Simulation summary

C$_{10}$H$_{14}$N$_4$NiO$_{10}$ (No. 2), 6 GPa; DFT-HSE06 (remark: doubtful); directional harmonic mean hole mass ⟨1/m$_h$*⟩⁻¹ 4.282 m0
C$_4$H$_4$Br$_2$ (No. 2); MS-PBEl; directional harmonic mean hole mass ⟨1/m$_h$*⟩⁻¹ 3.330 m0
Bi$_2$PbO$_6$ (No. 162); DFT-PBEsol; directional harmonic mean hole mass ⟨1/m$_h$*⟩⁻¹ 0.575 m0; G$_{VRH}$ 35.74 GPa; isotropic Young's modulus in the Voigt–Reuss–Hill (VRH) scheme 93.90 GPa; elastic modulus C$_{11}$ 176.3 GPa; elastic modulus C$_{12}$ 97.02 GPa
CdPb$_2$S$_2$Se (No. 5); DFT (LDA) (remark: doubtful: the gap is so narrow that the bands may be inverted); directional harmonic mean hole mass ⟨1/m$_h$*⟩⁻¹ 0.234 m0
HgMg$_2$Se$_2$Te (No. 8); DFT-r2SCAN (remark: doubtful); directional harmonic mean hole mass ⟨1/m$_h$*⟩⁻¹ 0.377 m0
Na2SrCdSb2 (P-4m2); DFT-PBEsol (remark: doubtful); directional harmonic mean hole mass ⟨1/m$_h$*⟩⁻¹ 1.688 m0
NbLaCa$_2$O$_6$ (No. 14); DFT-PBEsol (remark: doubtful); directional harmonic mean hole mass ⟨1/m$_h$*⟩⁻¹ 3.269 m0
SnCaCs$_2$O$_4$ (No. 10); DFT-PBEsol; directional harmonic mean hole mass ⟨1/m$_h$*⟩⁻¹ 1.163 m0